Task: estimate the RPBE//rev-vdW-DF2 result for the dissociation of adsorbed Ta(CH₃)₂Cl₂ into adsorbed Ta(CH₃)Cl₂ and CH₃ on the Si-terminated TaSi₂(10-12) surface (remark: the surface itself rearranges; the saddle has no imaginary mode on a rigid slab; the saddle is mainly another motion than the bond's breaking).
Answer: Ea from the adsorbed reactant 0.35 eV

Task: estimate the transition-state theory on rev-vdW-DF2//r²SCAN+rVV10 result for the reaction Ru(tmm)(CO)3 → Ru(tmm)(CO)3* (between the inhibitors; Ru(tmm)(CO)3 = tricarbonyl(trimethylenemethane)ruthenium) at a full inhibitor layer of 1,2,4-triazole (bound by triazole → C2H3N3*; 3.8 per nm²), less one molecule per cell, on bare ruthenium(0001) (1.57 nm² supercell, gas pressure 10 Pa) (remark: not checked against measurements; from a constrained structure, not a true saddle; the inhibitors move aside, over an unknown barrier; the top may be a constrained point on the way into the layer; with estimated vibrations).
Answer: log10[k(250 °C)/s⁻¹] for the adsorbed precursor state reacting 9.5

Task: estimate the r²SCAN+rVV10 result for a full inhibitor layer of 3-hexyne (bound by hexyne + H* → C6H11*) on amorphous Ta₂O₅ with 4.7 OH/nm² (1.27 nm² supercell, coverage of 3.1 molecules/nm²) (remark: one patch of a glass that a learned potential made; the slab has a lower form; this layer may not form).
Answer: mean C–O bond distance between adsorbate and surface 1.36 Å, mean net Bader charge of the largest adsorbed fragment per molecule 0.66 e and change in the cell's dipole moment from the uninhibited surface (positive if its positive end points outward) 0.23 e Å

Q: What does one-shot HSE06 on r²SCAN+rVV10 orbitals and geometries give for a free-standing (211) slab of antipolar orthorhombic (Pbca) ZrO₂ with 5 cation layers (indexed with a = 10.1 Å, b = 5.3 Å, c = 5.1 Å, slab cell relaxed in plane, per-area values normalized to the as-cut area, no adsorbates) (remark: not checked against measurements)?
A: The E_surf (mean of both faces) is 1.09 J/m2, the energy above the bulk monoclinic (P21/c) polymorph is 364.2 meV per cation and the bulk energy difference ΔE, parent phase minus monoclinic (P21/c) phase is 54.5 meV per cation.

Q: What does ωB97M-V/SMD//B3LYP-D4 give for Si–N bond cleavage in the silicon nitride cluster model Si(NH₂)₃-N(SiH₃)₂ by F⁻ with NH₄⁺ in aqueous solution (with 3 extra water molecules treated explicitly, 1 mol L⁻¹ preassembled etchant, via an associative pathway) (remark: this method missed its lab check)?
A: The Int3 adduct free energy vs. free reactants (25 °C) is -19.5 kJ mol⁻¹, the ΔG(TS4) vs. separated reactants (Si–N cleavage, 25 °C) is 50.4 kJ mol⁻¹ and the Gibbs free energy change from the separated reactants to the product complex at 25 °C is -41.7 kJ mol⁻¹.

Task: estimate the harmonic transition-state theory on RPBE//rev-vdW-DF2 result for the reaction CCCHCCF* → CCCHCC* + F* on Al-terminated θ-CuAl2(001).
Answer: log₁₀ of the forward rate constant kf (s⁻¹) at 200 °C 8.3, log₁₀ of the forward rate constant kf (s⁻¹) at 300 °C 9.1, log₁₀ of the forward rate constant kf (s⁻¹) at 400 °C 9.7 and log10 of the backward rate constant in site⁻¹ s⁻¹ at 300 °C and unit coverages -4.7

Task: estimate the PBEsol ΔSCF on r²SCAN+rVV10 geometries result for a surface O atom (bonded to Si, and to Sn of the adsorbate; 0.4 Å below the adsorbate-free surface's top heavy atom) beside the adsorbed product of the step O-Sn(NMe2)3* + H → O-Sn(NMe2)2(NMeCH2)* + H2 (earlier: Sn(NMe2)4 binds at O-H and loses NMe2 as HNMe2) on α-cristobalite SiO2(101) with 4.9 single silanols per nm² (coverage 0.61 per nm²) (remark: its lab check passed, but had no case like this; the product may have lower forms).
Answer: EB(O 1s) (adsorbate-free surface E_vac = 0, calibrated to one experimental line) 537.01 eV and oxygen 1s core-electron binding energy shift (ΔCEBE) from the same level in the substrate -0.93 eV

Task: estimate the HSE06-D3(BJ)//r²SCAN+rVV10 result for the reaction B2H6(g) → BH3* + BH3(g) (dissociative adsorption) at the two atoms of one dimer (bare Si and bare Si) on Si(001)-(2×1):H with one Ga atom immediately below the reaction site, which is itself not part of the H coverage (2.36 nm² slab cell) (remark: not checked against measurements).
Answer: adsorption energy prior to reaction, negative for binding -0.36 eV, energy of the separated products relative to the separated reactants 1.30 eV and E(separated products, best site found) − E(separated reactants) 0.48 eV

Task: estimate the rev-vdW-DF2 result for the loss of one Cl atom from adsorbed MoO₂Cl₂ to the Mo(110) surface, leaving MoO₂Cl* and Cl*, at a boron precoverage of 23.2 atoms per nm² (simulation cell of 1.12 nm² in the surface plane) (remark: this method missed its lab check on clean surfaces' barriers).
Answer: Ea from the adsorbed reactant 0.48 eV, transition-state energy referenced to the vapour-phase reactant -1.35 eV and change in transition-state energy from the clean surface, with both energies relative to the gas 3.14 eV

Task: estimate the LAK on r²SCAN geometries result for an In atom (bonded to 6 O; 3.48 Å from the defect) at an O vacancy holding one H (charge +1; as H on metal; the missing O was bonded to 1 In and 2 Ga; nearest metals Ga at 1.8 Å, In at 2.0 Å, Ga at 2.7 Å, Ga at 3.0 Å and In at 3.2 Å) in amorphous oxide of In and Ga in the atomic ratio 1:1 (remark: such values missed their lab check, which had only other elements; a learned potential made the glass).
Answer: QCC C_Q for In-115 -265 MHz

Q: What does harmonic transition-state theory on RPBE//rev-vdW-DF2 give for CH₃CCH* dissociation into CH₃CC* + H* on ScSi(010) (Sc/Si termination, c < a < b setting)?
A: The log₁₀ of the forward rate constant kf (s⁻¹) at 200 °C is 7.6, the log₁₀ of the forward rate constant kf (s⁻¹) at 300 °C is 8.7, the log₁₀ of the forward rate constant kf (s⁻¹) at 400 °C is 9.6, the log10 of the backward rate constant in site⁻¹ s⁻¹ at 300 °C and unit coverages is 5.3 and the log10 of the reactive sticking coefficient at 300 °C is -0.9.

Task: estimate the ωB97M-V//ωB97X-D3(BJ) result for the gas-phase dissociation CF3CF2CHF2⁻ (much stretched) → CF3CF2CHF + F⁻ (parent molecule: 1,1,1,2,2,3,3-heptafluoropropane) (remark: not checked against measurements; the ion is at best metastable).
Answer: D(0 K) 1.47 eV

Task: estimate the r²SCAN with semicore states result for an O atom (bonded to 2 In and 2 Zn at 2.02 to 2.14 Å) in non-crystalline In–Ga–Zn oxide with [In]:[Ga]:[Zn] = 4:2:3 (sample 6, generated by quenching, no defect introduced) (remark: such values missed their lab check; a learned potential made the glass).
Answer: nuclear quadrupole coupling constant C_Q of ¹⁷O -2.73 MHz

Q: What does r²SCAN+rVV10 give for a free-standing brookite TiO₂ nanosheet with (001) faces and 6 cation layers (reference cell for hkl: 9.2 × 5.4 × 5.1 Å, adsorbate loading per face: 2 HCl per 50 Å²) (remark: not checked against measurements; rough)?
A: The triplet energy relative to the singlet is 3.1 eV.

Q: What does ωB97X-D3(BJ) give for the vapor-phase conversion of MoO₂Br₂ and BCl₃ into MoO₂BrCl and BBrCl₂ by exchange of ligands?
A: The reaction entropy ΔSr (298 K, 1 bar) is 16.3 J/(mol K) and the zero-point vibrational energy contribution to the heat of reaction is -0.3 kJ mol⁻¹.

Q: What does PBE0-D3(BJ)//ωB97X-D3(BJ) give for gaseous EtSH (name: ethanethiol) (remark: not checked against measurements; the ion is at best metastable)?
A: The AEA to a weakly bound anionic complex of fragments is -0.67 eV and the VDE of the anionic complex of weakly interacting fragments is 2.37 eV.

Q: What does transition-state theory on r²SCAN+rVV10 (no better than guessing on published processes) give for the initial uptake of HfCl4 after the inhibitor tris(dimethylamino)(methyl)silane (100 Pa; a layer with a one-molecule gap in each cell wherever it stays) on bare W(110) against amorphous Si₃N₄ having 4.3 NH₂ and 4.3 NH sites per nm² (gas-phase precursor at a pressure of 10 Pa) (remark: this method missed its lab check on sticking probabilities; first steps on ideal surfaces, not a film's selectivity; one patch of a glass that a learned potential made; the slab has a lower form; this approach missed its lab check on selectivity; uptake on Si3N4 may be too high; uptake on W(110) may be too high)?
A: The log10 of the relative uptake rate on W(110) versus Si₃N₄ at 150 °C is 0.0, the log10 of the relative uptake rate on W(110) versus Si₃N₄ at 250 °C is 0.0 and the log10 of the relative uptake rate on W(110) versus Si₃N₄ at 350 °C is 0.0.

Q: What does r2SCAN meta-GGA give for Ga on the Nb site in B-Nb₂O₅ (#15)?
A: The closest gallium–oxygen distance, charge state 0 is 1.85 Å, the distance of the Ga atom from the lattice site, charge 0 is 0.20 Å, the closest gallium–oxygen distance, charge state -1 is 1.92 Å, the distance of the Ga atom from the lattice site, charge -1 is 0.17 Å, the closest gallium–oxygen distance, charge state -2 is 1.91 Å and the distance of the Ga atom from the lattice site, charge -2 is 0.14 Å.

Q: What does r²SCAN+rVV10 give for the band of the antisymmetric Si-Cl stretch of Cl bonded to Si (one mode per cell) at the reacting site after the step SiH2Cl2(g) → SiHCl2* + H* (at two bonded surface atoms (bare Si and bare Si)) on Si(110) with adsorbed H covering the rest of the surface (lateral cell size 1.3 nm²) (remark: the product may have lower forms)?
A: The mean bond length ⟨r⟩ of the stretching bonds is 2.057 Å and the axial component of the bond's Cartesian interatomic force constant is 14.3 eV/Å².

Task: estimate the HSE06 hybrid DFT result for Si on the Hf site in hafnon (HfSiO₄) (most favourable atomic arrangement for each defect charge) (remark: the supercell may bias an open shell's anisotropy; not checked against measurements).
Answer: lowest of the three principal elastic dipole components, charge -1, Fermi level pinned to the VBM (positive = lattice dilation) -0.2 eV, intermediate principal value of the force dipole tensor (elastic dipole, positive for dilation of the crystal) in the -1 charge state, EF at the valence band top 4.5 eV and P_max(q = -1, EF = E_VBM), largest eigenvalue of the elastic dipole tensor (positive = expansion) 8.8 eV

Q: What does rev-vdW-DF2 give for an adlayer of atomic F on Si-terminated IrSi(011) (axes b < a < c) (simulation cell of 1.57 nm² in the surface plane) (remark: not checked against measurements; the surface itself rearranges; lies above a mixture of thinner and denser layers in rev-vdW-DF2; may be far too high, as forms that rebuild the surface were set aside)?
A: The mean reaction energy per adsorbate for forming the adlayer from F₂(g), at 10.2 nm⁻² is -3.58 eV.

Q: What does r2SCAN meta-GGA give for hexagonal BaIr₂In₉ (#191) (geometry optimized at the r²SCAN level)?
A: The average Fermi velocity is 7.02 ×10⁵ m/s.

Task: estimate the rev-vdW-DF2 result for adsorbed CH₃NH on Al/Ir-terminated IrAl(110) (remark: this method missed its lab check).
Answer: E_f [CH₄(g)/NH₃(g)/H₂(g) reference] 0.38 eV

Q: What does HSE06+rVV10 on r²SCAN+rVV10 geometries give for one W atom on free-standing graphene with a divacancy whose 4 rim atoms are alternately substituted by N and O (remark: the same calculation in r2SCAN+rVV10 missed its lab check; a lower state that displaces an atom of the sheet isn't counted)?
A: The binding energy at the global-minimum site with respect to the free atom, positive if bound is 5.44 eV and the energy at the most stable site relative to an adatom on the pristine sheet is -4.88 eV.

Q: What does HSE06-D3(BJ)//r²SCAN+rVV10 give for the reaction O-H* + RuCp2 → O-Ru(C5H5)* + CpH (first ligand exchange) on hydroxylated monoclinic HfO₂(-111) with 2.3 terminal and 2.3 bridging OH/nm² (1.31 nm² slab cell) (remark: r2SCAN+rVV10 missed its lab check on barriers; the reference surface relaxed to a lower form)?
A: The Ea from the adsorbed state is 2.11 eV, the TS energy vs. separated reactants is 1.15 eV, the reverse activation energy from the adsorbed products is 0.52 eV and the overall kinetic barrier for reaction and desorption (largest cumulative climb between any state and a later one) is 3.10 eV.

Task: estimate the HSE06 (partly with r²SCAN force constants) + T-matrix and Boltzmann transport result for Ni on the Si site in β-SiC (q = +2, n_def = 1 × 10²⁰ cm⁻³, no scattering by free carriers) (remark: the same calculation in r2SCAN missed its lab check on dopants that give free carriers; from a small supercell, whose images affect the defect strongly).
Answer: average phonon-defect scattering rate at 2 THz due to the mass difference only 0.086 ns⁻¹, average phonon-defect scattering rate at 3 THz due to the mass difference only 0.52 ns⁻¹, average phonon-defect scattering rate at 4 THz due to the mass difference only 2.2 ns⁻¹, average phonon-defect scattering rate at 6 THz due to the mass difference only 29 ns⁻¹, average phonon-defect scattering rate at 8 THz due to the mass difference only 110 ns⁻¹ and average phonon-defect scattering rate at 12 THz due to the mass difference only 43 ns⁻¹

Q: What does HISS give for oxygen vacancy near the a-HfO₂/a-InGaZn₄O₇ interface (2.0 Å deep in the a-InGaZn₄O₇ layer measured from interface 2, bonded to 1 Ga, 1 In and 2 Zn) (remark: one site in one model; one charge is only metastable; the defect moves or rebonds away from this site; includes a wider rearrangement of the stack; not converged with the cell's size; a lower structure may be missing; the same calculation in HSE06 missed its lab check)?
A: The Et − Ev (+2/+1), a-InGaZn₄O₇ is 4.56 eV.

Task: estimate the DLPNO-CCSD(T)/CBS//B3LYP-D4 plus ωB97M-V/SMD solvation result for Si–O bond cleavage in SiH₂(OSiH₃)–OSiH₃ (HSQ cluster model) by HF in aqueous solution (1 M etchant, 3 more waters treated explicitly, associative channel) (remark: this method missed its lab check).
Answer: Gibbs free energy barrier at 25 °C (largest rise from the reactants or any preceding minimum) 65.8 kJ mol⁻¹ and decadic logarithm of the Eyring–Polanyi rate per bond in s⁻¹ at 25 °C with etchant at 1 mol dm⁻³ 1.3

Q: What does HSE06 on r²SCAN geometries give for a Ga atom (bonded to 5 O at 1.87 to 2.01 Å) in amorphous InGaZnO₄ cooled from the melt at 270 K/ps (sample 8, generated by quenching, no defect introduced) (remark: such values missed their lab check; a learned potential made the glass)?
A: The C_Q (e²qQ/h) of ⁷¹Ga is 14.0 MHz.

Task: estimate the r2SCAN meta-GGA result for HfCo3B2 (P6/mmm) (r2SCAN structure) (remark: the lattice has imaginary phonons at 295 K in one or more functionals).
Answer: average Fermi velocity 5.09 ×10⁵ m/s

Task: estimate the binary-encounter-Bethe (BEB) theory on Hartree-Fock orbitals with an ωB97M-V threshold result for gaseous CF3SO3H (name: trifluoromethanesulfonic acid).
Answer: maximum total EI cross section 9.95 Å²

Task: estimate the r²SCAN+rVV10 result for a surface Si atom (bonded to 3 Si and 4 Ti, and to C of the adsorbate; 0.1 Å above the adsorbate-free surface's top heavy atom; one of 2 alike) beside intact adsorbed C2H4 on clean C54-TiSi₂(001) (θ = 0.64 nm⁻²) (remark: the thin slab distorts; the surface is metastable, as it has a lower form).
Answer: shortest Si–Si bond length 2.54 Å, maximum Si–Si bond length 2.58 Å, shortest Si–Ti bond 2.65 Å, d_max(Si–Ti) 3.05 Å and Si–C bond length to the adsorbate 1.96 Å